Calculated properties

Na2AuCuTe2 (P-6m2, #187) by DFT (r2SCAN) => formation energy -0.59 eV/atom
CuTaAl6 (P4/mmm) by vdW-DF-C09 => density of states N(E) averaged over approximately E_F ± 0.2 eV 0.516 states/eV per atom
LiAg4F5 (I4/m) by r2SCAN+D3(BJ)-ATM => volume 12.5 Å³/atom
Ca2Pd2Si (Immm), on the lattice of La2Pd2Si by rev-vdW-DF2 (remark: doubtful) => density of states N(E) averaged over approximately E_F ± 0.2 eV 0.543 states/eV per atom
Sc2Pt3Zn (P-3m1, #164) by HISS+SOC => volume 16.5 Å³/atom
CoPt (R-3m), on the lattice of RhPt by optB86b-vdW => magnetization M 1.04 μ_B/atom; vs measured: unstrained CoPt (tetragonal, P4/mmm): saturation moment per atom 1.18 μB (low temperature)
Mg3Mn2HgSe6 (P3m1, #156), on the lattice of Mg3Mn2HgS6 by DFT (PBEsol) => magnetization M 0.82 μ_B/atom
K2PdO3 (C2/m) by optPBE-vdW => formation energy -1.12 eV/atom
MgSiP2 (Cm, #8) by PET-OMAD-S+D3(BJ) (machine-learned potential) => formation energy -0.33 eV/atom
ZrPtPdAu (Pmmm) by r2SCAN+SOC => volume 16.9 Å³/atom
Sc4Ga3N7 (R3m, #160), on the lattice of Sc4In3N7 by hybrid DFT (HSE06) => calculated smallest direct gap 2.349 eV
GaAl2P3 (I-4m2, #119), at 2 GPa by PET-OMat-S (machine-learned potential) => κ_l,avg (300 K) 42.68 W/m-K, phonon thermal conductivity κ_ph in the plane normal to c at 300 K 47.29 W/m-K, Tr(κ_L)/3 at 300 K with zero isotopic mass variance 43.65 W/m-K
MgRuAgSi (F-43m, #216) by DFT (PBEsol) => C44 45.98 GPa, ħω_p (directional average) 6.062 eV, mean ρ_0 × λ over crystal directions 9.164 10⁻¹⁶ Ω m², Poisson's ratio (Hill) 0.415, isotropic aggregate V_P 4.976 km s⁻¹, transverse wave speed c_T in a polycrystalline solid 1.901 km s⁻¹
HfSnO4 (I-4m2, #119), +0.8% biaxial strain in the (110) plane by vdW-DF3-opt2 => volume 14.2 Å³/atom
Cs4RbAgO2Te (P4/mmm) by hybrid DFT (HSE06) => calculated E_gap 2.21 eV
Mg4TiAg (P4/mmm, #123), on the lattice of Mg4ScAg by DFT (PBEsol) => ρ × λ parallel to the c axis 36.56 10⁻¹⁶ Ω m²